Computed values

K2AlH5 (P4/mmm), point defect Si_Al, site fraction 1/4 by DFT-PBEsol (remark: doubtful) → total spin magnetic moment of the cell 0.407 μB, largest local magnetic moment (spin contribution) 0.015 μB
Cd5HgS2Se4 (P3), point defect Ag_Cd (next to 1 S and 3 Se), site fraction 1/15 by BEEF-vdW (remark: doubtful) → total spin magnetic moment of the cell 0.499 μB, largest local magnetic moment (spin contribution) 0.061 μB